Simulation summary

- h-BN [P63/mmc], Be on B's site next to Be on B's site, at the measured lattice, charge -1, spin 1/2, about C2 symmetry, nucleus: B with 3 N at 1.41 to 1.47 Å, 3.86 Å from the atom with the most spin, mean of 2 alike: DD-PBE0 on HSE06 geometries isotropic ¹¹B hyperfine coupling a 2.32 MHz, axial ¹¹B hyperfine coupling b (A∥ = a + 2b) 0.99 MHz, quadrupole coupling eQVzz/h of ¹¹B 3.71 MHz, net spin on the atom (in its Voronoi cell) 0.003 electrons